{"compound": "reaction Mo(C6H6)2* → Mo(cyclo[CCHCHCHCHCH])(C6H6)* + H* on Mo(110) precovered with 11.4 O per nm²", "system": "1.75 nm² cell", "method": "harmonic transition-state theory on rev-vdW-DF2", "remark": "this method missed its lab check on clean surfaces' barriers; the layer has a lower arrangement that the search missed; the barrier may be too high, as the path starts above the reactants' lowest state; the layer rearranges into a higher form than its reference, and a lower one may exist", "log10 of the unblocked reaction probability per gas-surface encounter at 300 °C (no blocking by the layer)": 0.0}